Relaxed structures from a DFT study of the gas-phase ligand exchange YCp3 + AlCl3 → YCp2Cl + AlCpCl2

They can include metastable forms and fragments. Learned potentials proposed many of the starting structures.

A free molecule (10 C, 1 Cl, 10 H and 1 Y atoms, singlet), relaxed in ωB97X-D3(BJ):
22
pbc="F F F"
Y 0.426 -0.581 0.134
C -1.258 0.932 1.421
H -2.11 1.339 0.874
C -1.229 -0.302 2.121
H -2.059 -1.007 2.215
C 0.053 -0.444 2.712
H 0.399 -1.291 3.304
C 0.82 0.693 2.365
H 1.852 0.883 2.669
C 0.01 1.546 1.565
H 0.305 2.513 1.154
C -0.137 -1.344 -2.285
H -0.339 -2.405 -2.441
C 1.132 -0.726 -2.368
H 2.073 -1.233 -2.584
C 0.966 0.657 -2.086
H 1.754 1.412 -2.091
C -0.412 0.894 -1.847
H -0.865 1.858 -1.617
C -1.094 -0.343 -1.956
H -2.169 -0.494 -1.843
Cl 1.882 -2.558 0.584

The products' complex (1 Al, 15 C, 3 Cl, 15 H and 1 Y atoms, singlet), relaxed in ωB97X-D3(BJ):
35
pbc="F F F"
Y -0.037 -1.227 0.346
C -2.104 -1.876 -1.092
H -2.252 -1.332 -2.025
C -2.617 -1.495 0.169
H -3.224 -0.611 0.363
C -2.18 -2.448 1.128
H -2.419 -2.443 2.194
C -1.407 -3.426 0.453
H -0.939 -4.299 0.907
C -1.347 -3.066 -0.917
H -0.832 -3.621 -1.704
C 1.891 -2.887 0.838
H 1.83 -3.883 0.397
C 2.514 -1.755 0.257
H 3.004 -1.721 -0.717
C 2.382 -0.669 1.158
H 2.743 0.347 0.996
C 1.685 -1.132 2.302
H 1.424 -0.535 3.177
C 1.377 -2.501 2.105
H 0.853 -3.149 2.808
C 0.554 3.592 -2.178
H 0.775 3.326 -3.211
C -0.611 4.249 -1.715
H -1.462 4.543 -2.328
C -0.541 4.337 -0.3
H -1.308 4.744 0.357
C 0.702 3.774 0.109
H 1.047 3.668 1.137
C 1.374 3.304 -1.044
H 2.331 2.783 -1.063
Al -0.525 2.157 -0.853
Cl -0.687 1.209 1.235
Cl 0.523 0.317 -1.761
Cl -2.518 1.728 -1.525

An intermediate (1 Al, 15 C, 3 Cl, 15 H and 1 Y atoms, singlet), relaxed in ωB97X-D3(BJ):
35
pbc="F F F"
Y -0.271 -0.279 -0.603
C 1.492 -2.185 -0.81
H 1.584 -2.917 -0.005
C 0.643 -2.292 -1.939
H -0.043 -3.113 -2.151
C 0.852 -1.149 -2.753
H 0.362 -0.94 -3.705
C 1.844 -0.346 -2.134
H 2.24 0.6 -2.506
C 2.238 -0.982 -0.936
H 3.005 -0.612 -0.258
C 1.397 1.426 2.585
H 2.232 1.801 3.195
C 1.401 0.061 2.096
H 2.295 -0.518 1.869
C 0.085 -0.377 2.031
H -0.226 -1.405 1.795
C -0.779 0.671 2.542
H -1.865 0.62 2.622
C 0.006 1.738 2.907
H -0.338 2.688 3.318
C -2.719 0.565 -0.269
H -2.86 1.464 0.332
C -2.496 0.531 -1.67
H -2.453 1.398 -2.332
C -2.349 -0.823 -2.059
H -2.181 -1.184 -3.073
C -2.472 -1.628 -0.898
H -2.43 -2.717 -0.864
C -2.711 -0.768 0.205
H -2.877 -1.085 1.235
Al 1.807 2.64 1.005
Cl 3.681 2.121 0.162
Cl 0.257 2.342 -0.558
Cl 1.648 4.652 1.623

The reactants' complex (1 Al, 15 C, 3 Cl, 15 H and 1 Y atoms, singlet), relaxed in ωB97X-D3(BJ):
35
pbc="F F F"
Y 0.537 -0.344 0.169
C 0.826 -2.386 -1.538
H 0.107 -2.534 -2.343
C 2.006 -1.611 -1.612
H 2.363 -1.067 -2.489
C 2.677 -1.715 -0.365
H 3.634 -1.256 -0.115
C 1.896 -2.535 0.484
H 2.141 -2.824 1.506
C 0.741 -2.938 -0.239
H -0.048 -3.597 0.129
C 0.936 1.876 1.508
H 0.63 2.82 1.055
C 2.216 1.271 1.378
H 3.06 1.672 0.813
C 2.225 0.097 2.165
H 3.068 -0.581 2.291
C 0.944 -0.055 2.745
H 0.636 -0.856 3.419
C 0.151 1.058 2.352
H -0.874 1.251 2.671
C -0.868 1.36 -1.427
H -0.36 2.229 -1.847
C -0.986 0.096 -2.015
H -0.593 -0.189 -2.99
C -1.779 -0.728 -1.162
H -2.094 -1.748 -1.375
C -2.155 0.023 -0.043
H -2.798 -0.304 0.775
C -1.649 1.359 -0.219
H -1.59 2.114 0.566
Al -3.441 2.306 -0.971
Cl -4.683 2.215 0.746
Cl -2.713 4.257 -1.371
Cl -4.161 1.26 -2.651
